Computed values

[r2SCAN] PdZr₂H₂(100) (space group I4/mmm), 6.3 Å thick film: surface formation energy = 1.78 J m-2
[HSE06] AuNiPd₂(101̄0) (space group R3̄m), 4.0 Å thick film (remark: doubtful: it includes the strain energy of another functional's geometry): surface formation energy = 1.43 J m-2
[BEEF-vdW] NaBH₄(001) (space group P4₂/nmc), 11.6 Å thick film: surface formation energy = 0.20 J m-2
[HSE06] V₂ZrB₂(100) (space group I4/mmm), 8.5 Å thick film (remark: doubtful: it includes the strain energy of another functional's geometry): surface formation energy = 3.36 J m-2
[PBEsol+SOC] SnNiRh₂(110) (space group Fm3̄m), 4.3 Å thick film: surface formation energy = 1.69 J m-2
[PBEsol] Nb₃SiN(110) (space group Cmcm), 12.5 Å thick film: surface formation energy = 2.67 J m-2
[HSE06] AlCu₅(101̄0) (space group P6̄2m), 15.3 Å thick film (remark: doubtful: it includes the strain energy of another functional's geometry): surface formation energy = 1.60 J m-2
[PBEsol] Cu₂AgNi(112̄0) (space group R3̄m), 3.9 Å thick film: surface formation energy = 1.69 J m-2
[HSE12s] AlLa₅Mg₄(110) (space group P4/mmm), 8.2 Å thick film (remark: doubtful: it includes the strain energy of another functional's geometry): surface formation energy = 0.82 J m-2
[HSE12] Zn₂Cd₂KAs₃(112̄0) (space group R3̄m), 8.4 Å thick film (remark: doubtful: it includes the strain energy of another functional's geometry): surface formation energy = 0.44 J m-2
[r2SCAN] HfY₄N₅(110) (space group I4/m), 5.3 Å thick film: surface formation energy = 1.88 J m-2
[r2SCAN] K2Na2HgAs2 (space group R-3m), (0001) surface, 9.4 Å film: surface formation energy = 0.14 J m-2
[r2SCAN] MoTa(100) (space group C2/m), 11.9 Å thick film: surface formation energy = 3.12 J m-2
[PET-OMAD-S (machine-learned potential)] Ru₄Nb₃Ta(110) (space group P4/mmm), 4.3 Å thick film: surface formation energy = 2.25 J m-2
[r2SCAN] In₂PSb(101̄0) (space group P3̄m1), 3.4 Å thick film: surface formation energy = 0.48 J m-2
[PBEsol] Cu₂ZrSi₂(100) (space group I4/mmm), 9.3 Å thick film: surface formation energy = 1.97 J m-2
[HSE06] CaMg5Se6 (space group C2/m), (010) surface, 11.7 Å film: surface formation energy = 0.81 J m-2
[r2SCAN] NbPdZn2 (space group P4/mmm), (110) surface, 8.1 Å film: surface formation energy = 1.72 J m-2
[HISS] FeMnB₂(010) (space group Amm2), 5.8 Å thick film (remark: doubtful: it includes the strain energy of another functional's geometry): surface formation energy = 2.78 J m-2
[PET-OMat-S (machine-learned potential)] Ni₃Pd(112̄0) (space group R3̄m), 7.7 Å thick film: surface formation energy = 1.92 J m-2
[r2SCAN+SOC] InZrTe(100) (space group I4/mmm), 8.0 Å thick film (remark: doubtful: it includes the strain energy of another functional's geometry): surface formation energy = 0.97 J m-2
[HSE06] Al₄NiIr₂Ru(110) (space group P4mm), 6.3 Å thick film (remark: doubtful: it includes the strain energy of another functional's geometry): surface formation energy = 2.32 J m-2
[HSE06] CuPd₂Pt(010) (space group Cmcm), 7.7 Å thick film (remark: doubtful: it includes the strain energy of another functional's geometry): surface formation energy = 1.54 J m-2
[HISS] TaHfCN(112̄0) (space group R3̄m), 7.9 Å thick film (remark: doubtful: it includes the strain energy of another functional's geometry): surface formation energy = 3.39 J m-2
[PET-OMAD-S (machine-learned potential)] Sn₂Ag₂La(100) (space group I4/mmm), 9.0 Å thick film: surface formation energy = 0.89 J m-2
[HSE06] Be₃N₂(101̄0) (space group P6₃/mmc), 9.8 Å thick film: surface formation energy = 1.84 J m-2
[MACE-MPA-0 (machine-learned potential)] La₂SbTe₃(100) (space group P4/nmm), 11.1 Å thick film: surface formation energy = 0.66 J m-2
[PBEsol] In4GaAs5 (space group I-4), (100) surface, 9.5 Å film: surface formation energy = 0.77 J m-2
[r2SCAN+rVV10] CoRh₂Ir₈(001) (space group C2/m), 11.6 Å thick film: surface formation energy = 3.48 J m-2
[SevenNet-l3i5 (machine-learned potential)] Ag₂BaSiSe₂Te₂(100) (space group C2), 11.0 Å thick film: surface formation energy = 0.13 J m-2
[HSE06] CdSbSe₂I(110) (space group C2/m), 7.9 Å thick film: surface formation energy = 0.10 J m-2
[HSE06] VTaO4 (space group P21/c), (010) surface, 9.4 Å film: surface formation energy = 1.17 J m-2